* TaMn4Rh [F-43m]: TM (remark: doubtful: the average over energy may be far from the value at the Fermi level itself, and can even change the other way) electronic DOS in a window of about ±0.4 eV centered on the Fermi energy 1.309 states/eV per atom
* TiNbWAl5 [P4/mmm], Zn substituting for Al (next to 6 Al, 2 Nb, 2 Ti and 2 W), 1 in 20: HSE06 hybrid DFT electronic DOS in a window of about ±0.4 eV centered on the Fermi energy 0.357 states/eV per atom
* tetragonal Ta2W3 [P4/mmm, No. 123], vanadium replacing W (site 3 of 4), 1 in 24: OFR2 (remark: doubtful: it includes the strain energy of another functional's geometry) ΔE_sub 0.1 eV
* tetragonal Cd2SSe [I41/amd, No. 141], (110) face, 5.9 Å film: DFT-LDA electronic DOS in a window of about ±0.2 eV centered on the Fermi energy 0.462 states/eV per atom
* monoclinic Si5C [P2/m, No. 10]: r2SCAN+SOC electronic DOS in a window of about ±0.4 eV centered on the Fermi energy 0.084 states/eV per atom
* tetragonal Co2NiAl [P4/mmm, No. 123], Co_Ni[0] center, 32-atom cell: DFT (PBEsol) avg. 1NN radial relaxation around the defect (+ outward, − inward) 0.000 angstrom, maximum host-atom displacement 0.011 angstrom
* tetragonal Hf3MoRu2 [P4/mmm, No. 123]: optB88-vdW electronic DOS in a window of about ±0.2 eV centered on the Fermi energy 0.675 states/eV per atom
* BaAgBi [P-6m2], (11-20) surface, 7.3 Å film: r2SCAN meta-GGA electronic DOS in a window of about ±0.2 eV centered on the Fermi energy 0.177 states/eV per atom